Calculated properties

lithium hexafluoroaurate [R-3] by r2SCAN+rVV10 => shear modulus 22 GPa, modulus of elasticity 54 GPa
Ce6PtZrO15 [Fmmm] by DFT-r2SCAN => shear modulus 74 GPa, modulus of elasticity 196 GPa